DFT results

Compound	Symmetry	Functional	ab-plane hole mass [m_0]	Hole effective mass along [001] [m_0]
rhombohedral Ca2SeI2	#166	r2SCAN+rVV10	1.6	0.58